Task: estimate the r²SCAN result for H hopping between interstitial positions in anatase TiO2 (path: the lowest for long-range travel within one plane, charge +1) (remark: not checked against measurements).
Answer: Em 0.49 eV

Task: estimate the HSE06 ΔSCF result for a Si atom (bonded to 3 Si at 2.35 to 2.40 Å; 0.0 Å from the defect's centre; 0.4 Å into the Si from the interface) at a Si dangling bond (backed by three Si, a model of the Pb1 centre) (charge -1; 0.4 Å into the Si from the interface) in a stack of SiO2 on (001) silicon (remark: atoms' shifts narrowly missed their lab check; one small model of the interface; the frozen core made Si's shifts 12% too large in test molecules).
Answer: Si 2p chemical shift relative to the same atom in the absence of the defect -1.72 eV

Q: What does RPBE//rev-vdW-DF2 give for the reaction Ru(Me-amd)2(CO)2* + O* → Ru(Me-amd)2(CO)* + CO2* on Ru(10-15) (Me-amd: N,N'-dimethylacetamidinate) (remark: this method puts whole depositions too far uphill)?
A: The ΔrE for separately adsorbed species is -0.19 eV.

Q: What does LAK on r2SCAN geometries give for a Zn atom (neighbours O at 1.85 and 1.96 Å; H at 1.55 Å; nearest metal In at 3.24 Å; 1.55 Å from the defect) at interstitial H (charge -1; as H on metal; nearest metals Zn at 1.6 Å, In at 2.5 Å, Zn at 2.7 Å, Zn at 3.0 Å and In at 3.1 Å) in a-InGaZnO4 (low density, 4.75 g/cc) (remark: such values missed their lab check; a learned potential made the glass; usually not the lowest form at this charge; includes a lasting rearrangement of the glass)?
A: The ⁶⁷Zn quadrupolar coupling constant C_Q is 53.6 MHz and the quadrupolar asymmetry parameter ηQ is 0.61.

Task: estimate the ωB97M-V//ωB97X-D3(BJ) result for gaseous CoFCl2 (name: dichlorofluorocobalt) (remark: not checked against measurements; not a one-electron transition, so may not be a spectrum's first strong band).
Answer: vertical detachment energy of the anion 4.90 eV

Task: estimate the r2SCAN+rVV10 result for the band of the antisymmetric N-C stretch of CH3 bonded to N (mixed with the rock of CH3 bonded to N; one mode per cell) at the reacting site after the step O-H* + SiMe3(NMe2) → O-SiMe2(NMe2)* + CH4 on amorphous SiO2 with a surface OH density of 4.1 nm⁻² (computational cell 1.5 nm² in area) (remark: not checked against measurements; one small patch, and a learned potential made the glass; noisy force constants; the product may have lower forms).
Answer: infrared intensity per cell for polarization perpendicular to the surface 8.3 km/mol

Q: What does r²SCAN give for a C_{Si}-P_{Si} pair in β-Si3N4 (P6_3/m) (charge 0, C1 symmetry, atom: the defect's P, with 4 N as neighbours)?
A: The largest eigenvalue of the on-site force-constant matrix (all other atoms held fixed) is 67.4 eV/Å², the on-site force constant along the intermediate principal axis (all other atoms fixed) is 38.8 eV/Å² and the smallest eigenvalue of the on-site force-constant matrix with all other atoms held fixed is 36.4 eV/Å².

Task: estimate the LAK on r2SCAN geometries result for an O atom (bonded to 2 In and 1 Ga at 1.87 to 2.16 Å) in amorphous oxide with a metal composition of In:Ga:Zn = 3:1:1 (sample 4, generated by quenching, no defect introduced) (remark: such values missed their lab check; a learned potential made the glass; the sign means little, as η is near 1).
Answer: C_Q(¹⁷O) 3.24 MHz

Q: What does RPBE-D3//r2SCAN+rVV10 give for SiCl4 on clean tetragonal SrTiO3(001) with an outermost SrO layer (associative (non-dissociative) adsorption at 0.83 nm⁻²) (remark: not checked against measurements; the real surface's reconstruction is left out; a bond of the surface opens)?
A: The binding energy to the surface (negative if bound) is -3.10 eV.

Task: estimate the PBEsol result for tetragonal (P42/nmc) HfO2 with Ce on 12.5% of the cation sites, with the dopants filling adjacent cation planes in turn, normal to the polar phase's c axis (stress-free, Hf28Ce4O64 cell) (remark: not checked against measurements; the tetragonal cell is distorted, and is tetragonal only on average).
Answer: one third of the trace of the optical dielectric tensor 5.56

Task: estimate the PBEsol result for an Au_{Ag}-V_{Ag} pair in Ag (in the lowest-energy configuration along its migration path) (remark: a rival form or path lies close; this method missed its lab check).
Answer: algebraically smallest eigenvalue of Pij, the elastic dipole tensor (positive if the crystal expands) -4.0 eV, second-largest principal component of the elastic dipole tensor (positive if the defect expands the lattice) -3.8 eV and elastic dipole tensor, max. principal value (> 0 for expansion) -3.6 eV

Q: What does r2SCAN+rVV10 give for the reaction SnCl4* → Sn vacancy + SnCl4(g) at a top Sn atom (originally bonded to 5 O and 1 F) on fluorinated (110)-oriented rutile SnO2 with a surface fluorine concentration of 9.3 atoms nm⁻² (periodic surface cell, 1.29 nm² in area) (remark: not checked against measurements; a state may be metastable; sensitive to the slab's thickness; the last uptake includes an O atom's return to its site)?
A: The energy required for desorption of the etch product is 1.53 eV.

Task: estimate the ωB97M-V//ωB97X-D3(BJ) result for the capture of a free electron by vapor-phase HfF2(NH3) with dissociation to HfF2⁻ + NH3 (remark: not checked against measurements; the spin-orbit correction may lower a closed shell slightly too much).
Answer: minimum energy thermochemically required for the reaction at 0 K 0.06 eV

Q: What does r2SCAN+rVV10 give for the etch step (*Si)2(*SiCl)Si• + FNO(g) → (*Si)2(*SiCl)SiF + NO(g) (the dangling bond taking F from FNO) on Si(100)-(2×1), with one Cl on each dimer atom (1.18 nm² cell) (remark: its k-points omit Γ, so the gap may be too wide)?
A: The HOMO level of the slab before the etch step (E_vac = 0) is -6.07 eV, the vacuum-aligned LUMO level of the starting slab is -4.94 eV, the E_HOMO of the reacted slab (E_vac = 0, any gas product removed) is -6.27 eV and the E_LUMO of the reacted slab (E_vac = 0, any gas product removed) is -4.77 eV.

Q: What does HSE06 give for an Ir_{B} center in hexagonal BN (remark: spin-orbit coupling matters here, and is left out; less sure for a partly filled d or f shell; a charge may not be stable; the host's gap may be too narrow)?
A: The (+1/+2) double donor level above the valence band is 0.26 eV and the (+1/+2) double donor level below the conduction band is 5.26 eV.

Task: estimate the r2SCAN + Boltzmann transport with a constant relaxation time result for AlB2-type HfB2 (after r2SCAN structural relaxation) (remark: this method missed its lab check on Hall coefficients for a constant mean free path).
Answer: initial slope dρ_H/dB of the ordinary Hall resistivity for B ∥ a at 295 K (negative if electron-like) -20.1 ×10⁻¹⁰ m³/C, normal Hall coefficient at 295 K in a weak magnetic field parallel to c (negative for n-type conduction) -11.7 ×10⁻¹⁰ m³/C and direction-averaged ordinary low-field Hall coefficient RH at 295 K (negative for electrons) -17.3 ×10⁻¹⁰ m³/C

Task: estimate the LDA on r2SCAN+rVV10 geometries result for a substrate-free ZrO2 film with a thickness of 6 cation layers, cut parallel to the (001) plane of the polar Pca21 crystal (polar axis ∥ c, per 1×2 cell (53 Å²): 2 adsorbed OH⁻ (+P face), 2 adsorbed H⁺ (−P face), 1 Si_Zr (outermost cation layer, −P face)) (remark: not checked against measurements).
Answer: reaction energy for Si doping from alpha-cristobalite, expelling monoclinic-phase ZrO2 -0.930 eV per Si

Task: estimate the PBEsol ΔSCF on r2SCAN geometries result for an O atom (bonded to 3 Hf at 2.01 to 2.27 Å; 1.7 Å from the defect's centre; 3.5 Å into the amorphous HfO2 from the electrode's outer plane) at an O vacancy (2.0 Å into the amorphous HfO2 from the electrode's outer plane) in a stack of TiN(001)/a-HfO2/TiN(001) stack (remark: atoms' shifts narrowly missed their lab check; one small model of the interface; the stack has a lower, rebuilt form).
Answer: O 1s chemical shift relative to the same atom in the absence of the defect 0.70 eV, initial-state contribution to the O 1s core-level shift relative to the same atom without the defect 0.90 eV and final-state contribution to the O 1s core-level shift relative to the same atom without the defect -0.20 eV

Q: What does r²SCAN give for an O atom (neighbours Zn at 1.83 Å (which has 4 O), Zn at 1.90 Å (4 O), Zn at 1.90 Å (4 O); 3.15 Å from the defect) at an O vacancy (charge 0; the missing O was bonded to 4 Zn; nearest metals Zn at 1.4 Å, Zn at 1.9 Å, Zn at 1.9 Å, Ga at 3.3 Å and Zn at 3.5 Å) in amorphous Ga-Zn-O with Ga:Zn = 1:5 (remark: not checked against measurements; a learned potential made the glass; with the core hole its sign may differ)?
A: The ΔEB(O 1s, initial state) with respect to the pristine-film O average is -0.82 eV and the O 1s BE shift (initial state only, same atom, defective minus pristine) is -0.78 eV.

Task: estimate the optB88-vdW//r2SCAN+rVV10 result for the reaction Mo(cht)(CO)3 → Mo(cht)(CO)2* + CO (Mo(cht)(CO)3 = tricarbonyl(cycloheptatriene)molybdenum) at a full inhibitor layer of ethanol (bound by EtOH + OH* → C2H5O* + H2O; 5.4 per nm²) on amorphous Al2O3 with 7.2 OH per nm² (1.11 nm² cell) (remark: not checked against measurements; from a constrained structure, not a true saddle; one patch of a glass that a learned potential made; the slab has a lower form).
Answer: ΔE‡ relative to the separated reactants 4.56 eV, barrier height measured from the adsorbed state 5.42 eV and transition-state destabilization by the inhibitor (positive if raised), inhibited minus uninhibited surface at their respective best sites 4.41 eV

Task: estimate the B3LYP-D4/C-PCM result for the fourth transition state in the aqueous cleavage of the Si-O bond of SiF3-OB(OH)2 (a cluster model of borosilicate glass) by acid hydrolysis with H3O⁺ (3 further explicit waters, etchant at 1 mol/L, associative path; at this point: Si-O breaks and H transfer).
Answer: Si–O_LG distance (LG: leaving group) 2.652 Å and modulus of the imaginary frequency ωi 372 cm-1

Task: estimate the r²SCAN result for interstitial oxygen at the asymmetric 48.9° Σ51 boundary (1 -4 0)/(-10 -2 7) in body-centred cubic molybdenum (121 sites prescreened with a machine-learned potential, this one at rank 102 from the most stable, 0.81 solute atoms per square nanometre).
Answer: d_min(O-Mo) 1.98 Å, QTAIM (Bader) atomic charge of the O solute -1.28 e and V_Voronoi(O solute) 9.9 Å3

Task: estimate the HISS result for oxygen vacancy in amorphous In–Ga–Zn–O (In:Ga:Zn = 2:1:3) (averaged across samples) (remark: a learned potential made the glass; not checked against measurements; some of its traps are shallow in r2SCAN, and may ionise in a larger cell).
Answer: trap depth below EC of the (+2/0) level, with the energetically preferred site taken for each charge -0.21 eV

Task: estimate the ωB97M-V//ωB97X-D3(BJ) result for the gas-phase dissociative ionization e⁻ + MoO2ClBr → MoO2Br⁺ + Cl + 2 e⁻ (remark: not checked against measurements).
Answer: minimum energy thermochemically required for the reaction at 0 K 13.42 eV